Q: What does a learned potential, Reuss's bound at 300 K, on a structure that the potential relaxed and DFT didn't give for Dy₃Rh₂PdBi₃ [No. 189]?
A: The Reuss bulk modulus at 300 K from a machine-learning interatomic potential is 93.6 GPa.

Q: What does DFT-r2SCAN give for Cu₂AuVSe₄ [No. 111]?
A: The electronic part of the relative permittivity (εel) is 8.15, the min ω_opt(Γ) is 45 1/cm, the highest Γ-point phonon frequency including LO–TO splitting is 334 1/cm and the Pekar factor 1/ε∞ − 1/ε_0 is 0.0079.

Task: estimate the DFT-r2SCAN result for LiNiCuSi [F-43m].
Answer: magnetization M 0.00 μ_B/atom

Task: estimate the a calculation of effective masses (r2SCAN on HSE06's structure, without spin-orbit coupling) result for RbCuO [No. 62].
Answer: average hole effective mass (r2SCAN) 1.00 m_e, electron DOS mass 2.50 m_e, lightest principal electron mass 0.65 m_e, electron effective mass in the heaviest direction 2.83 m_e, energy of the next band above the CBM at the same k-point, relative to the CBM 0.42 eV and hole DOS mass 4.40 m_e

Task: estimate the r2SCAN+rVV10 result for CdGaSbS₄ [No. 82].
Answer: volume per atom 23.4 A^3/atom

Task: estimate the r2SCAN+rVV10 result for CaGaSnH [P3m1].
Answer: largest principal effective mass of holes 0.57 m_e, splitting between the top two valence bands at the VBM 0.00 eV, minimum CB to CB+1 separation ΔE_min around the CBM 0.69 eV, smallest energy separation to the next band among states near the valence band maximum 0.00 eV, heavier-carrier mean m* 0.30 m_e and electron vs. hole anisotropy contrast 7.2

Q: What does r2SCAN+rVV10 give for LiAlF₄ [No. 152]?
A: The ε(0) is 3.4.

Q: What does DFT-r2SCAN give for YNb₄TcRu₄ [No. 83]?
A: The α²F-weighted log-average phonon energy from r2SCAN is 15.1 meV, the clean-limit London penetration depth is 71 nm, the coherence length ξ of the defect-free superconductor calculated with the r2SCAN functional is 53 nm, the relative width of the superconducting gap distribution on the Fermi surface (r2SCAN functional) is 50 % and the electron–phonon coupling constant times mean square phonon energy in r2SCAN is 219 meV².